First-principles data

PBEsol gives Ge on the Si site in ordered BeSiP$_{1.5}$As$_{0.5}$ (space group C2, No. 5) (1 in 16) (remark: doubtful: the cell isn't fully relaxed) a substitution energy of 0.38 eV.

SevenNet-0 (machine-learned potential) gives Hf$_{3}$Fe$_{2}$Cu (space group P4/mmm, No. 123) a volume of 16.1 Å³/atom.

rev-vdW-DF2 predicts that TaS2 (space group R-3m) has a density of states within about 0.4 eV of the Fermi level of 0.473 states/eV per atom.

MACE-MPA-0 (machine-learned potential) gives Au$_{9}$Cu$_{8}$Ag (space group Cm, No. 8) (far pair) (remark: doubtful: the cell, or its vacuum, may be too small for this result) an interaction energy of the pair (negative for attraction) of 0.084 eV.

r²SCAN predicts that PtNiSi$_{2}$ (space group P2$_{1}$/m, No. 11) has a mean distance from Pt to its 10 nearest neighbours of 2.622 Å.

SevenNet-0 (machine-learned potential) gives CaMg4NbO6 (space group C2/m) a transverse speed of sound in a polycrystal of 3.627 km/s and an elastic Debye temperature of 547.3 K.

r²SCAN+SOC gives a neutral Rh vacancy in La2Rh3Au (space group R-3m) (24-atom cell, from the pure elements) a formation energy of 1.87 eV.

AM05 predicts that a neutral Ag-on-Se antisite in Ba2Ag2SeTeF2 (space group P4mm) (32-atom cell) has a largest spin moment on one atom of 0.165 μB.

TASK predicts that Ca$_{3}$MgO$_{8}$ (space group R$\bar{3}$, No. 148) has a hole mass (harmonic mean over directions) of 2.339 m_e.

r²SCAN predicts that Y$_{5}$S$_{6}$ (space group C2/m, No. 12) has a shortest distance between two atoms of 2.733 Å.

r²SCAN gives Co on the Ir site in NbIr$_{3}$ (space group Pm$\bar{3}$m, No. 221) (16.7% Co) a density of states within about 0.4 eV of the Fermi level of 0.474 states/eV per atom.

SevenNet-l3i5 (machine-learned potential) predicts that TiAg4 (space group I4/m) has a bulk modulus of 107 GPa.

PET-MAD-S 1.6 (machine-learned potential) gives CaPdBN(100) surface (space group P4/nmm, No. 129) (13.1 Å film) a surface energy of 1.32 J/m2.

r²SCAN+rVV10 predicts that Lu substituting for Ta in Ba2BiTaO6 (space group R-3) (1 in 4) (remark: doubtful) has a net spin moment of the cell of 1.921 μB.

BLYP predicts that RuWNiCuAl4 (space group Fmm2) (remark: doubtful: it includes the strain energy of another functional's geometry) has a formation energy of -0.35 eV/atom.

PBEsol predicts that a neutral Co vacancy (site 3 of 4) in TiMoCo6 (space group Pmm2) (32-atom cell) has a density of states within about 0.4 eV of the Fermi level of 1.295 states/eV per atom, a spin polarisation near the Fermi level of -11.89 %, a net spin moment of the cell of 8.923 μB and a largest spin moment on one atom of 0.748 μB.